Computed values

| formula | symmetry | system | functional | result |
|---|---|---|---|---|
| MnCrO4 | Cmcm | (110) surface, ending in O over Cr and 2 O, from the bulk band edges | r2SCAN+U | electron affinity 7.12 eV |
| Al3C3Tm | P63/mmc, no. 194 | V_Al defect, Wyckoff position 4f (1/3, 2/3, 0.63), most favorable growth conditions for the defect | r2SCAN with HSE06 band edges | formation energy ΔE_f with the Fermi level at the center of the bandgap 4.16 eV |
| m-hafnium oxide | - | Ba_Hf-Zr_Hf associate | HSE06 | binding energy for Fermi energy at mid-gap (energy released on pairing) 0.04 eV; binding energy for Fermi energy at the conduction band edge (energy released on pairing) -0.06 eV |
| BaGePd | P213, no. 198 | V_Pd⁰ defect, μ_Pd at the Pd-rich limit | r2SCAN | energy of formation 2.06 eV |